{"compound": "4H-SiC", "space_group": "P63mc", "system": "cadmium-for-silicon substitution, 4H structure, h site of the Si sublattice, defect charge -2, 1 × 10^20 defects per cm³, scattering by free carriers omitted, mean over directions", "method": "PBEsol (partly with r2SCAN force constants) + T-matrix and Boltzmann transport", "remark": "the same calculation in r2SCAN missed its lab check on dopants that give free carriers; the defect's scattering is probably a little low; from a small supercell, whose images affect the defect strongly", "κL at 200 K [W/(m K)]": 227, "κL at 400 K [W/(m K)]": 117, "κL at 600 K [W/(m K)]": 82.3}